Calculated properties

With r²SCAN+rVV10, we obtain for Na2PbCeSe4 (space group P2/m) an energy separation ΔE to the next valence band of 0.70 eV.